Calculated properties

1. m-ZrO<sub>2</sub>, Cl<sub>O</sub>–Nb<sub>Zr</sub> complex, charge 0, spin 1, on the O site with 3 Zr at a mean 2.09 Å, about C1 symmetry, nucleus: O with 3 Zr at 2.14 to 2.29 Å and 1 Nb at 2.23 Å, 2.23 Å from the atom with the most spin: DFT-HSE06 isotropic ¹⁷O hyperfine coupling a 1.01 MHz, axial ¹⁷O hyperfine coupling b (A∥ = a + 2b) 1.70 MHz, quadrupole coupling eQVzz/h of ¹⁷O -1.60 MHz, field-gradient asymmetry η 0.20, net spin on the atom (in its Voronoi cell) 0.054 electrons, net p spin on the atom (in its PAW sphere) 0.010 electrons
2. amorphous indium gallium zinc oxide with an atomic ratio of In:Ga:Zn = 2:1:3, In atom (bonded to 5 O; to 6 O without the defect; 2.47 Å from the defect) at an O vacancy (charge +2; the missing O was bonded to 3 In and 1 Ga; nearest metals In at 2.2 Å, In at 2.3 Å, In at 2.5 Å, Ga at 2.6 Å and Ga at 3.1 Å): HSE06 on r2SCAN geometries (remark: such values missed their lab check, which had only other elements; a learned potential made the glass) quadrupole coupling C_Q of ¹¹⁵In 126 MHz
3. Si diffusion along the Σ3 (111)[1-10] symmetric tilt grain boundary in bcc Mo: DFT-r2SCAN (remark: this method missed its lab check) segregation energy from its most stable site in bulk Mo (negative if bound) -0.96 eV
4. wurtzite AlN, O<sub>N</sub>–V<sub>N</sub> complex, defect charge -1, Cs point symmetry: RPBE at r2SCAN's lattice mean distance from O to 2 Al neighbours (for the defect's O) 1.832 Å
5. amorphous HfO<sub>2</sub> film with W(110) top and bottom electrodes and 6.2 × 10¹⁴ cm⁻² of extra oxygen, O atom (bonded to 2 Hf at 2.10 to 2.25 Å and 2 W at 2.14 to 2.28 Å; 2.9 Å from the defect's centre; 1.7 Å into the amorphous HfO2 from the electrode's outer plane) at interstitial H (1.2 Å outside the electrode's outer plane) in a stack: PBEsol ΔSCF on r2SCAN geometries (remark: atoms' shifts narrowly missed their lab check; one small model of the interface; the stack has a lower, rebuilt form; the shift's zero is unsure by a few tenths of an eV) core-level O 1s binding-energy shift (relative to the mean line 3 to 5.5 Å from the metal in the amorphous HfO2 without the defect) -0.11 eV, initial-state part of the O 1s shift (relative to the mean line 3 to 5.5 Å from the metal in the amorphous HfO2 without the defect) 0.50 eV, final-state (screening) part of the O 1s shift (relative to the mean line 3 to 5.5 Å from the metal in the amorphous HfO2 without the defect) -0.61 eV
6. the transition state of the gas-phase abstraction Rh(Me-amd)(CO)2 + Cl → Rh(CH3NC(CH2)NCH3)(CO)2 + HCl, doublet path; Me-amd: N,N'-dimethylacetamidinate: ωB97X-D3(BJ) magnitude of the imaginary frequency 910 cm-1, total Hirshfeld charge on the first reactant's atoms 0.42 e, net spin population on the first reactant's atoms 1.02
7. Mo<sub>3</sub>Al (space group Pm-3n), C trapped at a vacancy of Al, C adjacent to 6 Mo: DFT-r2SCAN vibrational energy ħω of C in the fixed host (lowest of three modes) 31 meV, vibrational energy ħω of C in the fixed host (middle of three modes) 31 meV, vibrational energy ħω of C in the fixed host (highest of three modes) 35 meV
8. Si0.5Ge0.5(100)-(2×1), with one H on each dimer atom, band of the antisymmetric Hf-N stretch of N bonded to two C and Hf (mixed with the rock of CH3 bonded to C; one mode per cell) at the reacting site after the step Si-H* + Hf(NEtMe)4 → Si-Hf(NEtMe)3* + HNEtMe, 1.2 nm² cell: r2SCAN+rVV10 (remark: one random arrangement of the alloy; the product may have lower forms) harmonic wavenumber 578 cm-1, harmonic wavenumber with D in place of H 503 cm-1
9. CH3F adsorbed on bare monoclinic HfO2(-111), coverage 0.76 per nm², intact: ωB97M-V//r2SCAN+rVV10 (remark: not checked against measurements) adsorption energy (negative if bound) -0.81 eV
10. a-GaZnO (Ga:Zn = 1:1), O atom (bonded to 3 Ga; 3.60 Å from the defect) at interstitial H (charge -1; as H on metal; nearest metals Zn at 1.6 Å, Zn at 2.0 Å, Zn at 3.2 Å, Ga at 3.2 Å and Zn at 3.5 Å): HSE06 on r2SCAN geometries (remark: such values missed their lab check; a learned potential made the glass; usually not the lowest form at this charge) quadrupole coupling C_Q of ¹⁷O 6.42 MHz
11. amorphous indium gallium zinc oxide with an atomic ratio of In:Ga:Zn = 5:1:3, Zn atom (bonded to 5 O at 1.89 to 2.32 Å), quenched structure 5, no defects: HSE06 on r2SCAN geometries (remark: such values missed their lab check; a learned potential made the glass) quadrupole coupling C_Q of ⁶⁷Zn 24.9 MHz
12. OsAl (space group Pm-3m), Ag<sub>Os</sub> center: optB86b-vdW on r2SCAN geometries (remark: not checked against measurements) solution energy (against bulk Ag and bulk Os) 0.46 eV
13. S/Ag(111) with 4.6 S atoms nm⁻² adsorbed on the originally clean surface, simulation cell with a 0.86 nm² cross-section parallel to the surface: r2SCAN+rVV10 (remark: a rebuilt layer, which a real surface needn't reach; this method missed its lab check on level shifts) work function 5.39 eV, change in work function from the unmodified surface 0.88 eV
14. 4-layer GaSe with stacking sequence AbbA-BccB-CaaC-AccA, sites labeled bottom to top, uppercase for anions and lowercase for cations: optB86b-vdW (remark: not checked against measurements) valence band maximum relative to the vacuum above -5.415 eV, conduction band minimum relative to the vacuum above -4.303 eV
15. Ru/o-HfO<sub>2</sub>/Ru stack in short circuit ((111)-oriented Pca2_1 film, (0001)-oriented metal), 6 cation planes thick, hcp Ru strained to fit the film, abrupt single-domain model, polarization counted from cubic fluorite, with 1 O added for each outermost cation at its top interface, polarized toward the top interface: LDA on r2SCAN+rVV10 geometries (remark: not checked against measurements) shift of the top interface's electron barrier from the stoichiometric interface's 0.63 eV
16. cation-codoped polar orthorhombic ZrO<sub>2</sub> containing Ge (3.12% of cation sites) and Ce (3.12% of cation sites), zero external stress, one Zr<sub>30</sub>GeCeO<sub>64</sub> SQS supercell, one domain, index 1 for the long axis and 3 for the polar axis, pointing along P relative to fluorite: DFT-r2SCAN (remark: not checked against measurements) piezoelectric constant e33 -1.59 C/m², piezoelectric constant e31 -2.09 C/m², piezoelectric constant e32 -1.93 C/m², piezoelectric constant e15 -0.31 C/m², piezoelectric constant e24 0.84 C/m²
17. amorphous In-Zn oxide (In:Zn = 1:1), O atom (neighbours Zn at 2.04 Å (which has 4 O), Zn at 2.05 Å (4 O), Zn at 2.07 Å (4 O), In at 2.07 Å (4 O); 2.31 Å from the defect) at an O vacancy (charge +2; the missing O was bonded to 2 In and 2 Zn; nearest metals In at 2.1 Å, In at 2.2 Å, Zn at 2.4 Å, Zn at 2.7 Å and Zn at 3.3 Å): r2SCAN with half a core hole (remark: such values missed their lab check; a learned potential made the glass) shift of the onset of the O K-edge absorption (relative to the same atom without the defect) -1.09 eV, shift of the centroid of the O K-edge absorption (relative to the same atom without the defect) 0.07 eV
18. amorphous In-Zn oxide (In:Zn = 5:1), O atom (of a hydroxyl; neighbours Zn at 2.07 Å (which has 4 O), In at 2.14 Å (5 O); H at 0.994 Å; 0.99 Å from the defect) at interstitial H (charge -1; as a hydroxyl; nearest metals Zn at 2.5 Å, In at 2.6 Å, In at 2.9 Å, In at 2.9 Å and In at 3.0 Å): LAK ΔSCF on r2SCAN geometries (remark: a learned potential made the glass; it may ionize in a larger cell; metals trap two of the electrons, and in HSE06 such forms are almost never as stable as charge +1; without the cell's charged background, about 0.2 eV higher per unit of positive charge) core-level O 1s binding-energy shift (relative to its element's mean in the defect-free film) 0.97 eV
19. slab of Ge(110) whose top-layer atoms are each capped with one H, etch step (*Ge)(*GeH)2Ge• + CH3Cl(g) → (*Ge)(*GeH)2GeCl + CH3(g) (the dangling bond taking Cl from CH3Cl), computational cell spanning 1.36 nm² in the surface plane: transition-state theory on HSE06-D3(BJ)//r2SCAN+rVV10 (remark: this method missed its lab check on barriers; semilocal DFT tends to lower or remove radicals' barriers) log10 of the rate of crossing the barrier in s⁻¹ (from the gas at 1 Torr, per free site, 25 °C) -1.4, log10 of the rate of crossing the barrier in s⁻¹ (from the gas at 1 Torr, per free site, 250 °C) 0.8, log10 of the rate of crossing the barrier in s⁻¹ (from the gas at 1 Torr, per free site, 600 °C) 2.2, log10 of the rate constant of crossing the barrier in s⁻¹ (from the adsorbed state, 25 °C) 4.1, log10 of the rate constant of crossing the barrier in s⁻¹ (from the adsorbed state, 250 °C) 7.7, log10 of the rate constant of crossing the barrier in s⁻¹ (from the adsorbed state, 600 °C) 9.7
20. amorphous indium gallium zinc oxide with an atomic ratio of In:Ga:Zn = 2:3:1, Ga atom (bonded to 5 O; 3.97 Å from the defect) at interstitial H (charge +1; as a hydroxyl; nearest metals Ga at 2.5 Å, Zn at 2.6 Å, Zn at 2.8 Å, In at 2.9 Å and In at 2.9 Å): HSE06 on r2SCAN geometries (remark: such values missed their lab check; a learned potential made the glass; the sign means little, as η is near 1) quadrupole coupling C_Q of ⁷¹Ga 18.4 MHz
21. hydroxyl-covered anatase TiO<sub>2</sub>(001) with a terminal OH density of 4.7 × 10¹⁴ cm⁻², Al atom (in AlCl2; bonded to 2 Cl, and to 2 O of the surface) of the adsorbed product of the step O-H* + AlCl3 → O-AlCl2* + HCl, surface coverage 0.78 nm⁻²: r2SCAN ΔSCF on r2SCAN+rVV10 geometries (remark: its lab check passed, but had no case like this; the real surface's full reconstruction is left out; its calibration, in a metal, may not carry over; the product may have lower forms) core-level Al 2p3/2 binding energy (from the vacuum level of the adsorbate-free surface, calibrated to one measured line) 79.91 eV
22. Ni<sub>2</sub>Si (space group Pnma), Br<sub>i</sub> center, Br at its most stable position, relative to Br<sub>2</sub> gas: r2SCAN+rVV10 on rescaled r2SCAN geometries (remark: not checked against measurements; the whole cell distorts with the interstitial, so it may depend much on the cell's size; the small cell strains the interstitial, raising its energy) solution energy (without zero-point energy) 7.50 eV, solution energy (with zero-point energy from r2SCAN) 7.52 eV
23. Ni(cyclo[CCHCHCHCH])(NO) adsorbed on Ni/Si-terminated NiSi(010) (axes b < a < c): optB88-vdW//rev-vdW-DF2 (remark: the same calculation in rev-vdW-DF2 missed its lab check; an adsorbate's ring lies on the surface, and has nearly left its metal) formation energy (against Ni(s), CH4(g), NH3(g), H2O(g) and H2(g)) 6.57 eV
24. polar orthorhombic (Pca21) HfO2 with Gd on 12.5% of the cation sites and compensating vacancies on 3.12% of the O sites, (001) film at -2% biaxial strain, one quasi-random Hf28Gd4O62 cell, uniform polarization reversal with oxygen crossing the cation planes, through Pbcm: r2SCAN+rVV10 (remark: this method missed its lab check; real films switch at far lower fields) intrinsic coercive field from the path's steepest slope (forward) 21.8 MV/cm, intrinsic coercive field from the path's steepest slope (backward) 17.1 MV/cm
25. a-InZnO (In:Zn = 1:2), O atom (bonded to 3 In; 3.75 Å from the defect) at interstitial H (charge -1; as a hydroxyl; nearest metals Zn at 2.4 Å, Zn at 2.5 Å, Zn at 2.5 Å, Zn at 2.5 Å and In at 3.1 Å): DFT-r2SCAN (remark: such values missed their lab check; a learned potential made the glass; it may ionize in a larger cell; metals trap two of the electrons, and in HSE06 such forms are almost never as stable as charge +1; includes a lasting rearrangement of the glass) quadrupole coupling C_Q of ¹⁷O 3.30 MHz, field-gradient asymmetry η 0.88
26. Nb (space group Im-3m), interstitial Rh: DFT-r2SCAN (remark: not checked against measurements) solution energy (against bulk Rh) 1.85 eV
27. perovskite SrZrO3 with 2 Sc for Zr and 1 O vacancy in 8 formula units, lowest arrangement found, stress-free, space group Pm: HSE06 on r2SCAN+rVV10 geometries (remark: not checked against measurements) calculated band gap 4.58 eV
28. gaseous RuCl4, name: ruthenium tetrachloride: G0W0@ωB97X-D3(BJ)//ωB97X-D3(BJ) (remark: not checked against measurements; a ground state's spin is unsure) binding energy of occupied level 1 (counted from the highest, with levels of like energy grouped) 9.9 eV, binding energy of occupied level 2 (counted from the highest, with levels of like energy grouped) 12.0 eV, binding energy of occupied level 3 (counted from the highest, with levels of like energy grouped) 12.9 eV, binding energy of occupied level 4 (counted from the highest, with levels of like energy grouped) 13.9 eV, binding energy of occupied level 5 (counted from the highest, with levels of like energy grouped) 14.3 eV, binding energy of occupied level 6 (counted from the highest, with levels of like energy grouped) 14.5 eV
29. Al<sub>2</sub>O<sub>3</sub>/Si(001), O atom (bonded to 3 Al at 1.73 to 2.03 Å; 3.3 Å from the defect's centre; 2.5 Å into the amorphous Al2O3 from the interface) at a Si dangling bond (backed by two Si and one O) (charge -1; 0.6 Å into the Si from the interface) in a stack: r2SCAN ΔSCF on HSE06 geometries (remark: atoms' shifts narrowly missed their lab check; one small model of the interface) core-level O 1s binding-energy shift (relative to the mean line inside the amorphous Al2O3 without the defect) -1.51 eV
30. single Ta atom adsorbed on monolayer 1T-SnS<sub>2</sub>, reacted surface configurations included: rev-vdW-DF2 (remark: the same calculation in r2SCAN+rVV10 missed its lab check; it reacts with the surface, and a lower structure may well be missing) binding energy against the free atom (positive if bound) 7.52 eV
31. bare CoSi2(111), ending in a Si-Co-Si trilayer, ordered monolayer of the amine C4H11N (R-NH2 → RNH2*, R = butyl), 5.47 molecules per nm², 2 per cell: optB88-vdW on rev-vdW-DF2 geometries (remark: this kind of calculation missed its lab check; such changes were mostly too negative; noisy by about 0.05 eV; not every molecule is bonded to the surface) change in work function on coating -2.73 eV
32. Al(Me-amd)(CH<sub>3</sub>)<sub>2</sub> adsorbed on Al/Ru-terminated RuAl(110), Me-amd: N,N'-dimethylacetamidinate: r2SCAN+rVV10//rev-vdW-DF2 (remark: the same calculation in rev-vdW-DF2 missed its lab check on binding energies; some starts fell apart, so it may be short-lived; the slab's lower magnetic state isn't used) harmonic free energy of adsorption at 10 Pa (200 °C) -0.79 eV, harmonic free energy of adsorption at 10 Pa (300 °C) -0.45 eV, harmonic free energy of adsorption at 10 Pa (400 °C) -0.10 eV